{"formula": "reaction Al(CH3)2Cl* → Al(CH3)2* + Cl* on Al-terminated RuAl(100) precovered with 2.5 Me-amd per nm²", "case": "1.61 nm² cell, Me-amd: N,N'-dimethylacetamidinate", "xc": "harmonic transition-state theory on optB88-vdW//rev-vdW-DF2", "remark": "the same calculation in rev-vdW-DF2 missed its lab check on clean surfaces' barriers; the saddle has no imaginary mode on a rigid slab; the layer rearranges into a higher form than its reference, and a lower one may exist; any barrier to entering the layer is left out; may be too fast, as any rise to the separated fragments isn't counted", "log10 γ (reaction probability per gas-phase collision with the surface, no blocking by the layer, 300 °C)": 0.0}
{"formula": "amorphous 1:3:2 indium-gallium-zinc oxide", "case": "O atom (bonded to 2 In and 2 Zn; 2.87 Å from the defect) at an O vacancy (charge +2; the missing O was bonded to 1 In and 2 Ga; nearest metals In at 2.2 Å, Ga at 2.4 Å, Ga at 2.8 Å, Ga at 2.9 Å and Zn at 3.0 Å)", "xc": "r²SCAN", "remark": "such values missed their lab check; a learned potential made the glass", "NQCC C_Q for ¹⁷O [MHz]": -1.84, "ηQ": 0.39}
{"formula": "amorphous 1:1:2 indium-gallium-zinc oxide", "case": "H atom (of a hydroxyl; nearest O at 0.989 and 1.68 Å; its O has Zn at 1.99 Å (which has 4 O), Zn at 2.14 Å (5 O), In at 2.26 Å (5 O)) at interstitial H (charge -1; as a hydroxyl; nearest metals Zn at 2.5 Å, Zn at 2.6 Å, Zn at 2.6 Å, Zn at 2.6 Å and In at 2.7 Å)", "xc": "r²SCAN", "remark": "such values missed their lab check, which had only other elements; a learned potential made the glass; it may ionize in a larger cell; metals trap two of the electrons, and in HSE06 such forms are almost never as stable as charge +1; includes a lasting rearrangement of the glass", "C_Q (e²qQ/h) of ²H [MHz]": 0.215, "ηQ": 0.04}
{"formula": "gallium zinc oxide (amorphous, 1 Ga per 1 Zn)", "case": "O atom (neighbours Ga at 1.82 Å (which has 4 O), Zn at 1.91 Å (4 O), Zn at 1.98 Å (4 O); 3.44 Å from the defect) at an O vacancy holding two H (charge 0; as two H on metals; the missing O was bonded to 2 Ga and 1 Zn; nearest metals Ga at 1.8 Å, Ga at 1.9 Å, Zn at 2.4 Å, Zn at 2.6 Å and Ga at 3.4 Å)", "xc": "r²SCAN", "remark": "not checked against measurements; a learned potential made the glass; includes a lasting rearrangement of the glass; with the core hole its sign may differ", "initial-state O 1s core-level binding energy shift relative to the O average in the defect-free film [eV]": -0.50, "O 1s binding energy shift in the initial-state approximation, relative to the same atom without the defect [eV]": -0.58}
{"formula": "gaseous LaEt2(NH2)", "case": "name: amidodiethyllanthanum", "xc": "ωB97X-D3(BJ)", "zero-point vibrational energy (ZPVE) [eV]": 4.038}
{"formula": "6-cation-layer free-standing (0001) slab of hexagonal wurtzite AlN (P63mc)", "case": "2×2 cell, with 3 × (F⁻ added on the positive face and H⁺ added on the negative face) per 33 Å² cell", "xc": "r2SCAN on r2SCAN+rVV10 geometries", "remark": "not checked against measurements; the bare film is only metastable", "ΔE_rxn per pair of charges added to the faces (clean-slab reference, HF consumed, exothermic if negative) [eV]": -5.457}
{"formula": "CH3 on C2H5/Ru(0001) at a precoverage of 5.9 C2H5/nm²", "case": "1.02 nm² cell", "xc": "r2SCAN+rVV10//rev-vdW-DF2", "remark": "the same calculation in rev-vdW-DF2 missed its lab check on clean surfaces", "energy of adsorption (negative = exothermic) [eV]": -1.56, "adsorption energy relative to that on the clean surface (positive = destabilized) [eV]": 0.90}
{"formula": "bare Mo(110)", "case": "Cl atom (bonded to 3 Mo of the surface; one of 3 alike) of reacted NbCl5 (split into Cl2Nb (on Mo) and 3 × Cl (on Mo)), coverage 0.89 per nm²", "xc": "r2SCAN+rVV10", "remark": "other products may be lower", "minimum Cl–Mo bond distance to the substrate [Å]": 2.49, "longest Cl–Mo bond length to the surface [Å]": 2.63, "Δz above the uppermost heavy atom of the adsorbate-free surface [Å]": 1.9}
{"formula": "dissociation of adsorbed Al(CH3)I into adsorbed AlI and CH3 on the Al-terminated (110) surface of D0₂₃ ZrAl3", "xc": "r2SCAN+rVV10//rev-vdW-DF2", "remark": "this method puts whole depositions too far uphill", "ΔE_rxn (species adsorbed separately) [eV]": 0.34}
{"formula": "periclase (magnesia)", "case": "Co incorporated on the Mg sublattice, charge -1, spin 1, about Oh symmetry, nucleus: Mg with 6 O at 2.01 to 2.11 Å, 4.22 Å from the atom with the most spin, mean of 6 alike", "xc": "r2SCAN on HSE06 geometries", "CQ(²⁵Mg) [MHz]": -4.44, "net spin within the atom's Voronoi cell [electrons]": 0.003}
{"formula": "Si(110):H (1 H per top Si)", "case": "etch step (*Si)(*SiH)2SiH + H2O2(g) → (*Si)(*SiH)SiH(OH) + *SiH(OH) (H2O2 breaking the Si-Si chain bond), 1.25 nm² cell", "xc": "rev-vdW-DF2//r2SCAN+rVV10", "remark": "not checked against measurements", "ΔE (separated reactants → product) [eV]": -3.77}
{"formula": "CCHC* → CHC* + C* on C/Rh(111) (C precoverage = 4.0 nm⁻²)", "case": "1.01 nm² cell", "xc": "harmonic transition-state theory on RPBE//rev-vdW-DF2", "remark": "the layer rearranges into a higher form than its reference, and a lower one may exist", "log10 k_fwd (s⁻¹) at 200 °C": -1.5, "log10 k_fwd (s⁻¹) at 300 °C": 1.2, "log10 k_fwd (s⁻¹) at 400 °C": 3.1, "lg(k_rev/s⁻¹) at 300 °C, site-normalised, unit coverages": 5.7}
{"formula": "gas-phase reaction NbCl5(NH3) → NbCl5 + NH3", "xc": "a collision-limit estimate on ωB97M-V//PBE0-D3(BJ)", "remark": "not checked against measurements", "log₁₀ of the upper-bound high-pressure-limit rate coefficient in s⁻¹ at 200 °C": 5.1, "log₁₀ of the upper-bound high-pressure-limit rate coefficient in s⁻¹ at 300 °C": 7.1, "log₁₀ of the upper-bound high-pressure-limit rate coefficient in s⁻¹ at 400 °C": 8.5}
{"formula": "indium gallium oxide (amorphous, 3 In per 1 Ga)", "case": "O atom (neighbours Ga at 1.86 Å (which has 4 O), In at 2.09 Å (5 O), In at 2.22 Å (5 O); 2.57 Å from the defect) at an O vacancy (charge 0; the missing O was bonded to 3 In and 1 Ga; nearest metals Ga at 1.6 Å, In at 2.0 Å, In at 2.3 Å, In at 2.7 Å and Ga at 3.4 Å), 1 eV broadening, energy scale calibrated to ZnO's measured peak", "xc": "LAK with a full core hole on r2SCAN geometries", "remark": "not checked against measurements; a learned potential made the glass; it may ionize in a larger cell", "X-ray absorption cross-section σ at O K-edge peak 1 of 3 [Mb]": 0.89, "O K-edge XANES peak height (absolute cross section, 2nd of 3 peaks) [Mb]": 0.87, "O K-edge absorption cross section at the 3rd of 3 peaks [Mb]": 0.49}
{"formula": "an O vacancy holding one H in amorphous Ga-Sn oxide (Ga:Sn = 1:1)", "case": "Fermi level at the conduction band minimum, against ½O2 and ½H2", "xc": "HISS", "remark": "a learned potential made the glass; not checked against measurements; some of its traps are shallow in r2SCAN, and may ionise in a larger cell; at some sites another trap is over 1 eV lower", "root-mean-square deviation of the formation energy from its site average, charge -1 [eV]": 0.73}
{"formula": "amorphous 3:2:1 indium-gallium-zinc oxide", "case": "O atom (neighbours Ga at 1.81 Å (which has 4 O), Ga at 1.88 Å (5 O), In at 2.10 Å (6 O); 3.44 Å from the defect) at an O vacancy (charge 0; the missing O was bonded to 3 In and 1 Ga; nearest metals In at 1.9 Å, In at 2.1 Å, In at 2.4 Å, Ga at 2.4 Å and Ga at 3.7 Å), 1 eV broadening, energy scale calibrated to ZnO's measured peak", "xc": "LAK with a full core hole on r2SCAN geometries", "remark": "not checked against measurements; a learned potential made the glass; it may ionize in a larger cell", "X-ray absorption cross-section σ at O K-edge peak 1 of 4 [Mb]": 0.83, "O K-edge XANES peak height (absolute cross section, 2nd of 4 peaks) [Mb]": 0.80, "O K-edge absorption cross section at the 3rd of 4 peaks [Mb]": 0.91, "σ_abs at the 4th of 4 O K-edge maxima [Mb]": 0.34}
{"formula": "HZO", "sg": "Pc", "case": "pair made of Ta incorporated on the Hf sublattice and Y incorporated on the Zr sublattice, polar orthorhombic phase, Hf and Zr in alternate (001) planes, charge +1, spin 1/2, about C1 symmetry, nucleus: Hf with 7 O at 2.09 to 2.26 Å, 2.11 Å from the atom with the most spin", "xc": "PBEsol on HSE06 geometries", "remark": "a lower, rearranged state exists; the isotropic part lacks core polarization", "A_iso(¹⁷⁷Hf) [MHz]": -14.2, "¹⁷⁷Hf dipolar HFC A_dip (A∥ = A_iso + 2A_dip) [MHz]": -0.39}
{"formula": "gaseous Ge(SH)", "case": "name: (sulfanyl)germanium", "xc": "binary-encounter-Bethe (BEB) theory on G0W0 levels//ωB97X-D3(BJ)", "remark": "not checked against measurements", "ionization rate constant Kiz for Maxwellian electrons at Te = 2 eV [m³/s]": 8.1e-16, "ionization rate constant Kiz for Maxwellian electrons at Te = 3 eV [m³/s]": 4.5e-15, "ionization rate constant Kiz for Maxwellian electrons at Te = 5 eV [m³/s]": 2.1e-14, "ionization rate constant Kiz for Maxwellian electrons at Te = 10 eV [m³/s]": 8.4e-14}
{"formula": "aqueous conversion of [Hf(HPO4)(H2PO4)(OH)3(H2O)]²⁻ (distorted octahedral, singlet, ligand bound by 2 phosphoryl O, protonated at phosphoryl O ×3) to [Hf(HPO4)2(OH)2]²⁻ (octahedral, singlet, ligand bound by 4 phosphoryl O, protonated at phosphoryl O ×2)", "case": "balanced by liquid water; ligand, in any protonation state: phosphate", "xc": "ωB97M-V/SMD//B3LYP-D4 with no outer waters", "remark": "not checked against measurements", "ΔG⦵ at 25 °C [kJ mol⁻¹]": -0.5}
{"formula": "amorphous Si3N4 functionalized with NH2 (4.3/nm²) and NH (4.3/nm²)", "case": "etch step (*N)2(*NH)Si(NH2) + HF(g) + H2O(g) → (*N)2(*NH)SiF + H2O(g) + NH3(g) (HF replacing NH2, with H2O as the proton's relay), at the Si that starts bonded to N at 1.71, N at 1.71, N at 1.81 and N at 1.85 Å, whose 1.71 Å bond breaks, 1.16 nm² cell", "xc": "HSE06-D3(BJ)//r2SCAN+rVV10", "remark": "not checked against measurements; one patch of a glass that a learned potential made; one site of one small amorphous model; the surface is metastable, as it has a lower form", "pre-reaction coadsorption energy of the two molecules (negative values indicate binding) [eV]": -1.69}
{"formula": "reaction Sc(cyclo[CCHCHCHCH])Cp2* → ScCp2* + cyclo[CCHCHCHCH]* on Al/Sc-terminated Al3Sc(111)", "xc": "harmonic transition-state theory on rev-vdW-DF2", "remark": "this method missed its lab check on barriers; the surface itself rearranges; an adsorbate's ring lies on the surface, and has nearly left its metal", "log10 k_fwd (s⁻¹) at 200 °C": 4.3, "log10 k_fwd (s⁻¹) at 300 °C": 5.7, "log10 k_fwd (s⁻¹) at 400 °C": 6.7}
{"formula": "reaction Ir(C2H4)2(acac)* + H* → Ir(C2H4)2* + Hacac* on Ir(100)", "case": "Hacac: acetylacetone (enol), acac: acetylacetonate", "xc": "r2SCAN+rVV10//rev-vdW-DF2", "remark": "the same calculation in rev-vdW-DF2 missed its lab check; the saddle is only one stage's, and another may be higher; DFT didn't follow the whole path; an earlier saddle may be higher", "ETS − EIS, with the reactants adsorbed separately as the initial state [eV]": 1.03}
{"formula": "Ga_Ti defect at a head-to-tail 90° (101) domain wall in tetragonal PbTiO3", "case": "charge -1, defect at (0.5, 0.5, 0.5) of the non-polar parent's cell, one defect per 89 Å² of wall", "xc": "r2SCAN on r2SCAN+rVV10 geometries", "remark": "not checked against measurements; the periodic cell distorts the wall's potential step; uncorrected for its images' field, which can attract the wall; a lower bound", "overall energy barrier for the domain wall to pass the defect, easier direction [eV]": 0.132, "overall migration barrier of the domain wall past the defect in the harder direction [eV]": 0.132}
{"formula": "indium zinc oxide (amorphous, 1 In per 2 Zn)", "case": "Zn atom (bonded to 4 O at 1.95 to 2.02 Å), defect-free, quenched sample 4", "xc": "r2SCAN with semicore states", "remark": "such values missed their lab check; a learned potential made the glass", "zinc-67 quadrupolar coupling C_Q [MHz]": -11.2}